r²SCAN+SOC run on IrGeP (Pmn21), electrons (remark: The undoped crystal's own electrons and holes change the coefficient by 10 μV/K or more up to 10¹⁸ per cm³ at 300 K, up to 10²⁰ at 600 K and up to 10²⁰ at 900 K, and the second set's often at heavier doping and lower temperature too. Those values, of which some even have their sign reversed, hang on the gap, and on giving electrons and holes the same relaxation time. r2SCAN usually makes a gap too narrow. HSE06 gives these bands a gap of 0.45 eV) finished: Seebeck coefficient (1e+18 cm⁻³ doping, 300 K) = -143 μV/K, Seebeck coefficient (1e+19 cm⁻³ doping, 300 K) = -314 μV/K, Seebeck coefficient (1e+20 cm⁻³ doping, 300 K) = -154 μV/K, Seebeck coefficient (1e+21 cm⁻³ doping, 300 K) = -41 μV/K
HSE06+SOC run on Ba2ZrTiN4 (#99), n-type carriers finished: Seebeck coefficient (1e+18 cm⁻³ doping, 300 K) = -464 μV/K, Seebeck coefficient (1e+19 cm⁻³ doping, 300 K) = -266 μV/K, Seebeck coefficient (1e+20 cm⁻³ doping, 300 K) = -80 μV/K
r²SCAN+SOC run on Sr3Mg2Cu2Sb4 (#164), p-type carriers (remark: The undoped crystal's own electrons and holes change the coefficient by 10 μV/K or more up to 10¹⁸ per cm³ at 600 K and up to 10¹⁹ at 900 K, and the second set's often at heavier doping and lower temperature too. Those values hang on the gap, and on giving electrons and holes the same relaxation time. r2SCAN usually makes a gap too narrow. HSE06 gives these bands a gap of 0.60 eV) finished: Seebeck coefficient (1e+18 cm⁻³ doping, 300 K) = 313 μV/K, Seebeck coefficient (1e+19 cm⁻³ doping, 300 K) = 136 μV/K, Seebeck coefficient (1e+20 cm⁻³ doping, 300 K) = 47 μV/K
r²SCAN+SOC run on anhydrite (CaSO4), p-type carriers finished: Seebeck coefficient (1e+18 cm⁻³ doping, 300 K) = 713 μV/K, Seebeck coefficient (1e+19 cm⁻³ doping, 300 K) = 515 μV/K, Seebeck coefficient (1e+20 cm⁻³ doping, 300 K) = 319 μV/K, Seebeck coefficient (1e+21 cm⁻³ doping, 300 K) = 148 μV/K
r²SCAN+SOC run on chalcopyrite MgSnSb2, n-type carriers (remark: The undoped crystal's own electrons and holes change the coefficient by 10 μV/K or more up to 10¹⁸ per cm³ at 900 K, and the second set's often at heavier doping and lower temperature too. Those values hang on the gap, and on giving electrons and holes the same relaxation time. r2SCAN usually makes a gap too narrow. HSE06 gives these bands a gap of 0.85 eV) finished: Seebeck coefficient (1e+18 cm⁻³ doping, 300 K) = -277 μV/K, Seebeck coefficient (1e+19 cm⁻³ doping, 300 K) = -176 μV/K, Seebeck coefficient (1e+20 cm⁻³ doping, 300 K) = -104 μV/K, Seebeck coefficient (1e+21 cm⁻³ doping, 300 K) = -45 μV/K
r²SCAN+SOC run on Mg2InVN4 (#31), p-type carriers finished: Seebeck coefficient (1e+18 cm⁻³ doping, 300 K) = 663 μV/K, Seebeck coefficient (1e+19 cm⁻³ doping, 300 K) = 465 μV/K, Seebeck coefficient (1e+20 cm⁻³ doping, 300 K) = 273 μV/K, Seebeck coefficient (1e+21 cm⁻³ doping, 300 K) = 102 μV/K
HSE06+SOC run on Cd2BeO3 (#36), p-type carriers finished: Seebeck coefficient (1e+18 cm⁻³ doping, 300 K) = 670 μV/K, Seebeck coefficient (1e+19 cm⁻³ doping, 300 K) = 473 μV/K, Seebeck coefficient (1e+20 cm⁻³ doping, 300 K) = 280 μV/K, Seebeck coefficient (1e+21 cm⁻³ doping, 300 K) = 114 μV/K
r²SCAN+SOC run on MgHg2Te3 (#9), p-type carriers (remark: The undoped crystal's own electrons and holes change the coefficient by 10 μV/K or more up to 10¹⁸ per cm³ at 600 K and up to 10¹⁹ at 900 K, and the second set's often at heavier doping and lower temperature too. Those values, of which some even have their sign reversed, hang on the gap, and on giving electrons and holes the same relaxation time. r2SCAN usually makes a gap too narrow. HSE06 gives these bands a gap of 0.77 eV) finished: Seebeck coefficient (1e+18 cm⁻³ doping, 300 K) = 470 μV/K, Seebeck coefficient (1e+19 cm⁻³ doping, 300 K) = 276 μV/K, Seebeck coefficient (1e+20 cm⁻³ doping, 300 K) = 110 μV/K, Seebeck coefficient (1e+21 cm⁻³ doping, 300 K) = 31 μV/K
HSE06+SOC run on RhSbAs (#14), n-type carriers finished: Seebeck coefficient (1e+18 cm⁻³ doping, 300 K) = -486 μV/K, Seebeck coefficient (1e+19 cm⁻³ doping, 300 K) = -292 μV/K, Seebeck coefficient (1e+20 cm⁻³ doping, 300 K) = -125 μV/K, Seebeck coefficient (1e+21 cm⁻³ doping, 300 K) = -70 μV/K
r²SCAN+SOC run on HfCuGe (I4/mmm), holes (remark: The undoped crystal's own electrons and holes change the coefficient by 10 μV/K or more up to 10²¹ per cm³ at 300 K, up to 10²¹ at 600 K and up to 10²¹ at 900 K, and the second set's often at heavier doping and lower temperature too. Those values hang on the overlap, and on giving electrons and holes the same relaxation time. HSE06 gives these bands no gap) finished: Seebeck coefficient (1e+18 cm⁻³ doping, 300 K) = 0 μV/K, Seebeck coefficient (1e+19 cm⁻³ doping, 300 K) = 0 μV/K, Seebeck coefficient (1e+20 cm⁻³ doping, 300 K) = 0 μV/K, Seebeck coefficient (1e+21 cm⁻³ doping, 300 K) = 0 μV/K
r²SCAN+SOC run on RbVO2(SeO4)·3H2O (#4), n-type carriers finished: Seebeck coefficient (1e+18 cm⁻³ doping, 300 K) = -742 μV/K, Seebeck coefficient (1e+19 cm⁻³ doping, 300 K) = -544 μV/K, Seebeck coefficient (1e+20 cm⁻³ doping, 300 K) = -346 μV/K, Seebeck coefficient (1e+21 cm⁻³ doping, 300 K) = -150 μV/K
HSE06+SOC run on Cd3Se2S (#9), p-type carriers finished: Seebeck coefficient (1e+18 cm⁻³ doping, 300 K) = 512 μV/K, Seebeck coefficient (1e+19 cm⁻³ doping, 300 K) = 317 μV/K, Seebeck coefficient (1e+20 cm⁻³ doping, 300 K) = 146 μV/K, Seebeck coefficient (1e+21 cm⁻³ doping, 300 K) = 49 μV/K
r²SCAN+SOC run on K4BeP2 (R-3m), holes finished: Seebeck coefficient (1e+18 cm⁻³ doping, 300 K) = 776 μV/K, Seebeck coefficient (1e+19 cm⁻³ doping, 300 K) = 578 μV/K, Seebeck coefficient (1e+20 cm⁻³ doping, 300 K) = 380 μV/K, Seebeck coefficient (1e+21 cm⁻³ doping, 300 K) = 180 μV/K
HSE06+SOC run on orthorhombic YInO3, n-type carriers finished: Seebeck coefficient (1e+18 cm⁻³ doping, 300 K) = -368 μV/K, Seebeck coefficient (1e+19 cm⁻³ doping, 300 K) = -181 μV/K, Seebeck coefficient (1e+20 cm⁻³ doping, 300 K) = -53 μV/K
r²SCAN+SOC run on YPtSb (F-43m), electrons (remark: The undoped crystal's own electrons and holes change the coefficient by 10 μV/K or more up to 10¹⁸ per cm³ at 600 K and up to 10¹⁹ at 900 K, and the second set's often at heavier doping and lower temperature too. Those values, of which some even have their sign reversed, hang on the gap, and on giving electrons and holes the same relaxation time. HSE06 gives these bands a gap of 0.58 eV) finished: Seebeck coefficient (1e+18 cm⁻³ doping, 300 K) = -147 μV/K, Seebeck coefficient (1e+19 cm⁻³ doping, 300 K) = -113 μV/K, Seebeck coefficient (1e+20 cm⁻³ doping, 300 K) = -156 μV/K, Seebeck coefficient (1e+21 cm⁻³ doping, 300 K) = -73 μV/K
HSE06+SOC run on orthorhombic perovskite KCdF3, n-type carriers finished: Seebeck coefficient (1e+18 cm⁻³ doping, 300 K) = -403 μV/K, Seebeck coefficient (1e+19 cm⁻³ doping, 300 K) = -212 μV/K, Seebeck coefficient (1e+20 cm⁻³ doping, 300 K) = -67 μV/K
HSE06+SOC run on CuS2F (#20), p-type carriers finished: Seebeck coefficient (1e+18 cm⁻³ doping, 300 K) = -2 μV/K, Seebeck coefficient (1e+19 cm⁻³ doping, 300 K) = -1 μV/K, Seebeck coefficient (1e+20 cm⁻³ doping, 300 K) = -1 μV/K, Seebeck coefficient (1e+21 cm⁻³ doping, 300 K) = 6 μV/K
r²SCAN+SOC run on BaIn2F8 (#12), p-type carriers (remark: The holes are so heavy that they may hop rather than move in bands, which the calculation assumes) finished: Seebeck coefficient (1e+18 cm⁻³ doping, 300 K) = 766 μV/K, Seebeck coefficient (1e+19 cm⁻³ doping, 300 K) = 568 μV/K, Seebeck coefficient (1e+20 cm⁻³ doping, 300 K) = 369 μV/K, Seebeck coefficient (1e+21 cm⁻³ doping, 300 K) = 172 μV/K
HSE06+SOC run on KCuO2 (#63), n-type carriers finished: Seebeck coefficient (1e+18 cm⁻³ doping, 300 K) = -645 μV/K, Seebeck coefficient (1e+19 cm⁻³ doping, 300 K) = -447 μV/K, Seebeck coefficient (1e+20 cm⁻³ doping, 300 K) = -255 μV/K, Seebeck coefficient (1e+21 cm⁻³ doping, 300 K) = -107 μV/K
HSE06+SOC run on Mg3Nb2O8 (#12), n-type carriers finished: Seebeck coefficient (1e+18 cm⁻³ doping, 300 K) = -666 μV/K, Seebeck coefficient (1e+19 cm⁻³ doping, 300 K) = -469 μV/K, Seebeck coefficient (1e+20 cm⁻³ doping, 300 K) = -280 μV/K, Seebeck coefficient (1e+21 cm⁻³ doping, 300 K) = -133 μV/K
r²SCAN+SOC run on defect chalcopyrite CdIn2Te4, p-type carriers finished: Seebeck coefficient (1e+18 cm⁻³ doping, 300 K) = 403 μV/K, Seebeck coefficient (1e+19 cm⁻³ doping, 300 K) = 232 μV/K, Seebeck coefficient (1e+20 cm⁻³ doping, 300 K) = 118 μV/K, Seebeck coefficient (1e+21 cm⁻³ doping, 300 K) = 36 μV/K
HSE06+SOC run on brucite Mg(OH)2 (P-3m1), electrons finished: Seebeck coefficient (1e+18 cm⁻³ doping, 300 K) = -391 μV/K, Seebeck coefficient (1e+19 cm⁻³ doping, 300 K) = -201 μV/K, Seebeck coefficient (1e+20 cm⁻³ doping, 300 K) = -62 μV/K
r²SCAN+SOC run on LiH4IO6·H2O (#2), n-type carriers finished: Seebeck coefficient (1e+18 cm⁻³ doping, 300 K) = -466 μV/K, Seebeck coefficient (1e+19 cm⁻³ doping, 300 K) = -272 μV/K, Seebeck coefficient (1e+20 cm⁻³ doping, 300 K) = -106 μV/K, Seebeck coefficient (1e+21 cm⁻³ doping, 300 K) = -21 μV/K
HSE06+SOC run on KYHP3O10 (#2), n-type carriers finished: Seebeck coefficient (1e+18 cm⁻³ doping, 300 K) = -413 μV/K, Seebeck coefficient (1e+19 cm⁻³ doping, 300 K) = -221 μV/K, Seebeck coefficient (1e+20 cm⁻³ doping, 300 K) = -71 μV/K